Task: estimate the RPBE result for a cluster of 6 Mo atoms on TiN(111) where the next N layer is replaced in full by O (adsorbed without reacting with the surface) (remark: the same calculation in r2SCAN+rVV10 missed its lab check; an idealized termination).
Answer: energy of the heaped or upright form less the flat-lying form -0.52 eV

Task: estimate the r2SCAN+rVV10 result for cluster of 5 Au atoms on Ru(0001) (adsorbed without reacting with the surface) (remark: this method missed its lab check; a larger cell may hold a lower, longer shape).
Answer: energy of the heaped or upright form less the flat-lying form 0.50 eV

Task: estimate the PBEsol result for cluster of 6 Au atoms on Ag(111) (adsorbed without reacting with the surface) (remark: the same calculation in r2SCAN+rVV10 missed its lab check; a larger cell may hold a lower, longer shape).
Answer: energy of the heaped or upright form less the flat-lying form 0.36 eV

Task: estimate the PBEsol result for graphene with an adsorbed Sb_3 cluster (adsorbed without reacting with the surface) (remark: the same calculation in r2SCAN+rVV10 missed its lab check).
Answer: energy of the heaped or upright form less the flat-lying form 0.05 eV

Task: estimate the rev-vdW-DF2 result for the clean m-HfO<sub>2</sub>(-111) surface with an adsorbed Zn_6 cluster (adsorbed without reacting with the surface) (remark: the same calculation in r2SCAN+rVV10 missed its lab check).
Answer: energy of the heaped or upright form less the flat-lying form -0.07 eV

Task: estimate the RPBE result for cluster of 5 Co atoms on Rh(111) (adsorbed without reacting with the surface) (remark: the same calculation in r2SCAN+rVV10 missed its lab check).
Answer: energy of the heaped or upright form less the flat-lying form 0.64 eV

Task: estimate the PBEsol result for Cu 5-atom cluster on dimerized Si(100)-(2×1) carrying a single H on every dimer atom (adsorbed without reacting with the surface) (remark: the same calculation in r2SCAN+rVV10 missed its lab check; rests on an intact structure that is metastable against reacting with the surface).
Answer: energy of the heaped or upright form less the flat-lying form 0.22 eV

Q: What does HSE06+D3(BJ)//r2SCAN+rVV10 give for 4-atom Ir cluster on α-cristobalite SiO<sub>2</sub>(101) with 4.9 Cl per 100 Å² (adsorbed without reacting with the surface) (remark: the same calculation in r2SCAN+rVV10 missed its lab check; a much lower form may have been missed; rests on an intact structure that is metastable against reacting with the surface; the flat form may be barely stable, or a saddle; the heaped form may be barely stable, or a saddle)?
A: The energy of the heaped or upright form less the flat-lying form is -1.33 eV.

Q: What does PBEsol give for a cluster of 6 Sb atoms on a 1L h-BN sheet (adsorbed without reacting with the surface) (remark: the same calculation in r2SCAN+rVV10 missed its lab check)?
A: The energy of the heaped or upright form less the flat-lying form is -2.32 eV.

Q: What does r2SCAN+rVV10 give for Mo_5 on tetragonal W<sub>2</sub>N (β-Mo<sub>2</sub>N type), clean (001) surface (adsorbed without reacting with the surface) (remark: this method missed its lab check; rests on an intact structure that is metastable against reacting with the surface; the slab's magnetism may be an artefact; the surface is metastable, as it has a lower form)?
A: The energy of the heaped or upright form less the flat-lying form is 0.31 eV.

Q: What does rev-vdW-DF2 give for Cu ad-cluster of 6 atoms on a freestanding MoS<sub>2</sub> sheet one layer thick, lacking one in 16 of its top S atoms (adsorbed without reacting with the surface) (remark: the same calculation in r2SCAN+rVV10 missed its lab check; the flat form isn't level)?
A: The energy of the heaped or upright form less the flat-lying form is -1.11 eV.

Q: What does PBEsol give for the α-Al<sub>2</sub>O<sub>3</sub>(0001)-supported Bi_6 cluster (bare support) (adsorbed without reacting with the surface) (remark: the same calculation in r2SCAN+rVV10 missed its lab check; the flat form isn't level)?
A: The energy of the heaped or upright form less the flat-lying form is -0.76 eV.

Q: What does r2SCAN+rVV10 give for a 4-atom bismuth nucleus on the clean AlN(10-10) surface (adsorbed without reacting with the surface) (remark: this method missed its lab check)?
A: The energy of the heaped or upright form less the flat-lying form is 0.96 eV.

Task: estimate the r2SCAN+rVV10 result for cluster of 6 W atoms on Cu(111) (adsorbed without reacting with the surface) (remark: this method missed its lab check; a larger cell may hold a lower, longer shape; rests on an intact structure that is metastable against reacting with the surface).
Answer: energy of the heaped or upright form less the flat-lying form -0.52 eV

Q: What does PBEsol give for a supported Ru_3 cluster on θ-TaN(0001) terminated by a complete NH layer at the next N positions (adsorbed without reacting with the surface) (remark: the same calculation in r2SCAN+rVV10 missed its lab check; rests on an intact structure that is metastable against reacting with the surface; an idealized termination)?
A: The energy of the heaped or upright form less the flat-lying form is -2.09 eV.

Task: estimate the PBEsol result for a 2-atom W cluster on clean beta-phase Si<sub>3</sub>N<sub>4</sub>(0001) (adsorbed without reacting with the surface) (remark: the same calculation in r2SCAN+rVV10 missed its lab check; an atom lies within the surface; rests on an intact structure that is metastable against reacting with the surface; the surface is metastable, as it has a lower form; the flat form isn't level).
Answer: energy of the heaped or upright form less the flat-lying form -0.34 eV

Q: What does r2SCAN+rVV10 give for a 3-atom Ir cluster on Mo(110) (unreacted with the surface) (remark: this method missed its lab check)?
A: The energy of the heaped or upright form less the flat-lying form is 3.30 eV.

Q: What does r2SCAN+rVV10 give for cluster of 4 Al atoms on W(110) (adsorbed without reacting with the surface) (remark: this method missed its lab check)?
A: The energy of the heaped or upright form less the flat-lying form is 1.65 eV.

Task: estimate the HSE06+D3(BJ)//r2SCAN+rVV10 result for a 4-atom Nb cluster on monolayer WSe2 (unreacted with the surface) (remark: the same calculation in r2SCAN+rVV10 missed its lab check).
Answer: energy of the heaped or upright form less the flat-lying form -0.31 eV

Q: What does r2SCAN+rVV10 give for a 4-atom Ru cluster on Co(0001) (unreacted with the surface) (remark: this method missed its lab check; its magnetic state differs between methods)?
A: The energy of the heaped or upright form less the flat-lying form is 1.81 eV.

Q: What does r2SCAN+rVV10 give for Rh_5 on single-layer MoTe<sub>2</sub> (adsorbed without reacting with the surface) (remark: this method missed its lab check; the flat form isn't level)?
A: The energy of the heaped or upright form less the flat-lying form is -0.66 eV.

Q: What does PBEsol give for Rh_4 on single-layer MoSe<sub>2</sub> (adsorbed without reacting with the surface) (remark: the same calculation in r2SCAN+rVV10 missed its lab check; the flat form isn't level)?
A: The energy of the heaped or upright form less the flat-lying form is -0.69 eV.

Q: What does r2SCAN+rVV10 give for a 5-atom indium nucleus on the clean MgO(100) surface (adsorbed without reacting with the surface) (remark: this method missed its lab check)?
A: The energy of the heaped or upright form less the flat-lying form is 0.16 eV.

Task: estimate the RPBE result for a 3-atom Al cluster on Al(111) (unreacted with the surface) (remark: the same calculation in r2SCAN+rVV10 missed its lab check).
Answer: energy of the heaped or upright form less the flat-lying form 0.99 eV